When Sb substituting for Si in willemite-II Si3N4 in I-43d (1 in 12) is calculated with DFT (r2SCAN), the maximum site-projected spin moment is 0.193 μ_B.
When the (100) surface plane of chromium tantalate (CrTaO<sub>4</sub>) in Cmmm (6.5 Å thick) is calculated with DFT (PBE), the maximum site-projected spin moment is 2.588 μ_B.
We ran hybrid DFT (HSE06) on Na3MnCPO7 in P21/m and found that its maximum site-projected spin moment is 4.600 μ_B.
We ran DFT (PBE) on perovskite RbMnF3 in Pm-3m and found that its maximum site-projected spin moment is 4.171 μ_B.